First-principles data

- gas-phase reaction HfCp(OtBu)3 → HfCp(OH)(OtBu)2 + Me2C=CH2: ωB97M(2)//PBE0-D3(BJ) (remark: not checked against measurements) ΔH_rxn at 298 K 79.0 kJ mol⁻¹
- gas-phase reaction Sn(iPr)4 → SnH(iPr)3 + propene: r2SCAN-D4//PBE0-D3(BJ) (remark: not checked against measurements) ΔH_rxn at 298 K 90.6 kJ mol⁻¹